DFT results

HSE06 predicts that Ti3NbRu3Co [P4mm] has a volume per atom of 14.4 Å^3/atom.
MACE-MPA-0 (machine-learned potential) gives Pd5AuIn4 [P4/mmm] a ΔH_f of -0.46 eV/atom.
HSE06 gives Cs3KRb2Se6 [#44] (lattice fixed to that of Cs3KRb2S6) a calculated direct band gap of 2.581 eV.
HSE06 gives ordered In0.4Ga0.6P [#44] (ε_biax = +0.8% in the (100) plane) a volume per atom of 22.7 Å^3/atom.
r²SCAN+rVV10 gives CAsF5N2OTe2 [P21/c] a volume per atom of 15.7 Å^3/atom.
DD-r²SCANH gives CsCN [#59] a calculated energy band gap of 9.45 eV.
LDA predicts that body-centered cubic Rh has a mean Fermi speed of 3.183 10⁵ m/s and a DOS spin polarization near E_F of -23.69 %.
LAK gives Y2Sc2O [#123] (under 2 GPa pressure) a density of states within about 0.2 eV of the Fermi energy of 0.951 states/eV per atom.
r2SCAN gives VTiSi4 [#22] (ε_biax = +3% in the (001) plane) a density of states within about 0.2 eV of the Fermi energy of 0.327 states/eV per atom, an E(ε) − E(0) of 24.11 meV/atom and an average in-plane normal stress (+ tensile, − compressive) of 9.044 GPa.
r2SCAN gives ZrTeSe [#1] (ordered, space group P1, 67% unlike pairs) (remark: doubtful: it includes the strain energy of another functional's geometry) an energy difference ΔE with respect to the Cm ordered configuration of 2.002 meV/atom.
BEEF-vdW gives Ti2SiBiTe2 [#115] a calculated energy band gap of 0.00 eV.
r2SCAN predicts that Ga3AlNP3 [#25] has a ΔH_f of -0.54 eV/atom.
optPBE-vdW predicts that Y3Cu2In3 [P-62m] (remark: doubtful: it includes the strain energy of another functional's geometry) has a ΔH_f of -0.41 eV/atom.
PET-OMat-S (machine-learned potential) predicts that Ti3NiTe6 [R-3] has a B_0 of 52 GPa.
optB86b-vdW gives SrScAg2Ga2 [#164] (+1.5% strain applied along the [0001] axis) a volume per atom of 22.1 Å^3/atom.
MS2 gives AgRu [R-3m] a ΔH_f of 0.59 eV/atom.
PBEsol+DMFT gives VSi2C3 [#36] (ordered, space group Cmc21, 33% unlike pairs) a long-time d-shell moment in the paramagnet (maximum over sites) of 0.254 Bohr magnetons, a maximum short-time (τ = 0) d-shell moment of 1.752 Bohr magnetons and a quasiparticle mass renormalization of 1.256.
r2SCAN gives Mo3InO9 [P6mm] a calculated energy band gap of 0.00 eV.
LDA predicts that Na3BrI2 [#8] (chemically ordered, P1) (remark: doubtful: it includes the strain energy of another functional's geometry) has a ΔH_f of -1.51 eV/atom.
r2SCAN predicts that BaF2 [#194] has a cell length a of 4.400 Å, a c-axis lattice parameter of 5.989 Å, a density ρ of 5.799 g/cc, an average nearest-neighbor distance of 2.676 Å, a minimum first-shell coordination distance d_min of Ba of 2.540 Å and a maximum first-shell bond length around barium of 2.540 Å. Experimentally, BaF2 (cubic, Fm-3m) has a density of 4.884 g/cm³ (single crystal, 293 K).
MACE-MPA-0+D3(BJ) (machine-learned potential) predicts that Bi4P2Se3 [#164] has a modulus of rigidity (Hill average) of 15.44 GPa, a polycrystalline Young's modulus (Hill) of 41.54 GPa, a second-order elastic constant C11 of 72.71 GPa, a second-order elastic constant C12 of 33.19 GPa, a second-order elastic constant C13 of 36.12 GPa and a second-order elastic constant C33 of 51.94 GPa.
HSE12s gives antiperovskite Sr3SnO [#221] (remark: doubtful: the gap is so narrow that the bands may be crossed or inverted) a calculated direct band gap of 0.131 eV.
LDA gives Zn4SeTe2S [Cm] (+1.6% uniaxial strain along [001], other dimensions held) a calculated energy band gap of 0.58 eV.
PET-OMat-S (machine-learned potential) gives PtCo3Ag3Cu [#115] (remark: without LO-TO splitting) a maximum zone-center phonon frequency (no LO-TO splitting) of 226 cm^-1.